At the HISS level, a Si dangling bond (backed by three Si, a model of the Pb1 centre) near the interface of SiO₂/Si(001) (0.6 Å into the Si from interface 2, total charge 0, reaction: Si-H + HCl → Si-Cl + H2) (remark: one path at one site in one model; not checked against measurements) shows a forward barrier of 1.23 eV, a reverse barrier of 1.83 eV and a reaction energy (final less initial state) of -0.60 eV. At the LC-ωPBE level, a Si dangling bond (backed by three Si, a centre of the Pb family) near the interface of SiO₂/Si₀.₇₅Ge₀.₂₅(110) interface with the Si₀.₇₅Ge₀.₂₅ strained to Si (0.9 Å into the Si0.75Ge0.25 from interface 1, total charge 0, reaction: Si• + HF → Si-F + H) (remark: one path at one site in one model; the released atom ends up bonded, not free; not checked against measurements) shows a forward barrier of 1.21 eV, a reverse barrier of 1.26 eV and a reaction energy (final less initial state) of -0.04 eV. At the DFT (r2SCAN) level, missing O atom near the interface of amorphous Al₂O₃ with amorphous InGaZn₄O₇ (1.9 Å into the amorphous Al2O3 from interface 1, total charge +2, reaction: H in the O vacancy + H on a nearby anion → the vacancy + H2) (remark: one path at one site in one model; the reactants have a lower arrangement; not checked against measurements) shows a forward barrier of 0.52 eV and a reaction energy (final less initial state) of 0.01 eV. According to HISS, a Si dangling bond (backed by three Si, a model of the Pb1 centre) near the interface of Si₄O₅N₂/Si(001) (1.0 Å into the Si from interface 2, total charge -1, reaction: Si-H + H in a bond of the channel → bare Si + H2) (remark: one path at one site in one model; the bonds that change differ from those named; the same calculation in HSE06 missed its lab check) has a forward barrier of 1.68 eV, a reverse barrier of 0.64 eV and a reaction energy (final less initial state) of 1.04 eV.